r2SCAN+rVV10 gives amorphous Zn$_{0.58}$Ga$_{0.32}$Si$_{0.1}$O$_{1.26}$ (remark: a learned potential made the glass; this method failed its lab check; its conductivities tend to be low) a Allen-Feldman thermal conductivity (100 K) of 0.448 W/(m K), a Allen-Feldman thermal conductivity (150 K) of 0.571 W/(m K), a Allen-Feldman thermal conductivity (200 K) of 0.649 W/(m K), a Allen-Feldman thermal conductivity (250 K) of 0.701 W/(m K), a Allen-Feldman thermal conductivity (400 K) of 0.780 W/(m K) and a Allen-Feldman thermal conductivity (500 K) of 0.804 W/(m K).